With r²SCAN+rVV10, we obtain for Hf2WTe2 (I4/mmm, tetragonal) a V/N of 23.1 Å^3/atom.